First-principles data

Within HSE06@PBE, ordered WSe1.25Te0.75 (space group P3m1) is found to have a theoretical Eg (direct) of 1.468 eV.
Within PET-OMAD-S (machine-learned potential), ordered Ba0.5Sr0.5TiO3 (space group P4mm) (+2.4% uniaxial strain along [100], other dimensions held) is found to have an energy relative to the unstrained structure of 6.078 meV/atom and an applied uniaxial stress (σ > 0 for tension) of 6.422 GPa.
GeSi2C2 (space group R3m) (at 3 GPa) was studied in rev-vdW-DF2, where its a-axis length equals 2.887 Å, its c equals 52.00 Å, its density equals 4.056 g cm⁻³, its mean distance to the closest neighbouring atom equals 1.902 Å, its minimum first-shell distance around Si equals 1.807 Å and its longest Si bond length in the first coordination shell equals 1.958 Å.
Within PBE, BAlP2 (space group R3m) is found to have a V/N of 16.2 Å³ per atom.